First-principles data

* BaAuSn2 (space group Cmcm, #63): r2SCAN quadrupole coupling size (Au) 48.5 MHz, highest NQR line (Au) 27.7 MHz
* LaIr2Al9 (space group I41/amd, #141): r2SCAN field gradient Vzz (Ir) 11.8 ×10²¹ V/m², field gradient's asymmetry (Ir) 0.72
* LaAu2GeSi (space group I4mm, #107): r2SCAN field gradient Vzz (Si) 1.40 ×10²¹ V/m²
* Y5Sb2 (space group C2/c): r2SCAN Curie Weiss temperature 242 K
* Y3Ni7Pd2 (space group R-3m, #166): r²SCAN + SOC magnetic anisotropy constant -0.068 MJ/m³, magnetic anisotropy energy -0.011 meV per magnetic atom
* HgZn2TeO6 (space group C2/c, #15): r2SCAN field gradient Vzz (Hg) -31.1 ×10²¹ V/m², field gradient's asymmetry (Hg) 0.93, quadrupole coupling size (Hg) 291 MHz, highest NQR line (Hg) 165 MHz
* Ba2MgMoO6 (space group Fm-3m), Nb on Mo's site, in the growth that favours it most: r²SCAN with HSE06 band edges formation energy with Fermi level at valence band top (charge 0) 1.05 eV, formation energy with Fermi level at valence band top (charge -1) 1.95 eV
* Sr2AuGe3 (space group Fmmm, #69), 197Au Mössbauer parameters: r2SCAN quadrupole splitting (Au) 3.02 mm/s, field gradient Vzz (Au) 28.5 ×10²¹ V/m², field gradient's asymmetry (Au) 0.03
* CsAg(NO3)2 (space group C2/m, #12): r²SCAN shifted to the HSE06 gap onset of direct absorption at 10 per μm 5.59 eV
* La3AgAu (space group Cmcm, #63): r2SCAN field gradient Vzz (Au) -3.33 ×10²¹ V/m², field gradient's asymmetry (Au) 0.23, quadrupole coupling size (Au) 44.1 MHz, highest NQR line (Au) 22.2 MHz
* fergusonite LuNbO4 (space group C2/c), Nb on Lu's site, in the growth that favours it most: r²SCAN with HSE06 band edges (remark: further charges may be stable) formation energy with Fermi level at valence band top (charge +1) -3.00 eV, formation energy with Fermi level at valence band top (charge 0) 1.17 eV
* PdVO4 (space group I41md, #109): r2SCAN rms displacement at 298 K (Pd, c) 0.049 Å, rms displacement at 298 K (Pd, perpendicular to c) 0.051 Å, rms displacement at 298 K (V, c) 0.062 Å, rms displacement at 298 K (V, perpendicular to c) 0.090 Å, rms displacement at 298 K (O, c) 0.064 Å, rms displacement at 298 K (O, perpendicular to c) 0.076 Å
* ordered Hf0.5Zr0.5O2 (space group P-1, #2), Gd dopant on a Zr site: r²SCAN with HSE06 band edges (remark: 4f levels left out) transition level above valence band (0/-1) 0.77 eV, transition level below conduction band (0/-1) 4.61 eV
* VPt6Au (space group P4/mmm, #123): r2SCAN quadrupole coupling size (Au) 78.1 MHz, highest NQR line (Au) 39.0 MHz
* CsRb2MnBr5 (space group I4/mcm): r²SCAN + SOC orbital moments (spins along c, Mn) 0.012 μB, orbital moments (spins along a, Mn) 0.014 μB
* I41md TaP(001) on I-43d Y2C3(110): r²SCAN+rVV10 (remark: the work of separation and contact potential missed their lab checks) work of separation 1.76 J/m², contact potential 1.66 eV
* KFe3Cl8 (space group C2/m, #12): r2SCAN spin wave stiffness 112 meV Å², exchange stiffness 0.72 pJ/m
* NbMnIr2 (space group P4/mmm, #123): r²SCAN + SOC orbital moments (spins along a, Mn) 0.047 μB
* ZnO (space group P63mc): r2SCAN strongest Raman line efficiency 6.6 ×10⁻⁹ per cm per sr, total Raman efficiency 18 ×10⁻⁹ per cm per sr
* antiperovskite copper palladium nitride, holes: HSE06 + SOC highest power factor over relaxation time (300 K) 9.0 ×10¹⁰ W/(m K² s), highest power factor over relaxation time (600 K) 15 ×10¹⁰ W/(m K² s), highest power factor over relaxation time (900 K) 16 ×10¹⁰ W/(m K² s)
* CsOsRhP2 (space group I-4m2, #119): r2SCAN quadrupole coupling size (Os) 364 MHz, highest NQR line (Os) 182 MHz
* Mn2Pd7Cu2 (space group Imm2): r²SCAN + SOC magnetic anisotropy constant 0.21 MJ/m³, magnetic anisotropy energy 0.11 meV per magnetic atom
* barium zirconate (BaZrO3) (space group I4/mcm, #140), Al dopant on a Zr site, in the growth limit that most favours this defect: r²SCAN with HSE06 band edges formation energy with Fermi level in mid gap 0.42 eV
* Bi8Te9 (space group R-3m, #166), holes: r²SCAN + SOC (remark: The undoped crystal's own electrons and holes change the coefficient by 10 μV/K or more up to 10²⁰ per cm³ at 300 K, up to 10²⁰ at 600 K and up to 10²⁰ at 900 K, and the second set's often at heavier doping and lower temperature too. Those values, of which some even have their sign reversed, hang on the overlap, and on giving electrons and holes the same relaxation time. r2SCAN can close a real gap. HSE06 gives these bands no gap) highest power factor over relaxation time (300 K) 1.3 ×10¹⁰ W/(m K² s), highest power factor over relaxation time (600 K) 2.5 ×10¹⁰ W/(m K² s)